* non-crystalline In–Ga–Zn oxide with [In]:[Ga]:[Zn] = 10:1:1, In atom (bonded to 6 O; 2.71 Å from the defect) at interstitial H (charge +1; as a hydroxyl; nearest metals In at 2.7 Å, In at 2.7 Å, In at 2.7 Å, In at 3.2 Å and In at 3.2 Å): HSE06 on r2SCAN geometries (remark: such values missed their lab check, which had only other elements; a learned potential made the glass; the structure isn't a minimum in HSE06) quadrupole coupling C_Q of ¹¹⁵In -236 MHz
* hydroxylated hexagonal La2O3(0001), with 10.0 OH per nm², O atom (in CHO2; bonded to C; accepting an H bond from O) of reacted HCOOH (split into CHO2 (on La) and H (on O)), coverage 0.83 per nm²: HSE06 ΔSCF on r2SCAN+rVV10 geometries (remark: its lab check passed, but had no case like this; one of several forms of this termination; the surface is metastable, as it has a lower form; the substrate's O line converged slowly; other products may be lower; a little less sure, as it converged slowly) core-level O 1s binding-energy shift (relative to the substrate's own line) 3.07 eV
* Pd<sub>2</sub>Si (P-62m), substitutional Ti impurity at the Pd site (TiPd), most stable of the symmetry-inequivalent sites: r2SCAN Bader charge of Ti 1.47 e, magnetic moment of Ti 0.63 μB, relaxation volume 2.8 Å³, shortest Ti-Si distance 2.75 Å, shortest Ti-Pd distance 2.75 Å
* a Ga vacancy near the interface of Al2O3 on As-terminated In0.5Ga0.5As(001), 8.4 Å into the In0.5Ga0.5As from interface 2, the lower As-terminated (001) face of In0.5Ga0.5As against Al2O3, at a site bonded to 4 As: HSE06 (remark: one site in one model; one charge is only metastable; the defect moves or rebonds away from this site; this method missed its lab check; includes rebonding) mass-weighted displacement ΔQ between the charge states (0/-1) 25.4 amu^½ Å